Calculated properties

| Crystal | Symmetry | Case | Method | Strain normal to the (11-20) plane [%] |
|---|---|---|---|---|
| In2Al5P6As | R3m | +1.5% biaxial strain in the (11-20) plane | HSE | -0.887 |
| Al₂CuNi₃ | P3m1 | -2.4% equibiaxial strain in (11-20) | r²SCAN | 2.426 |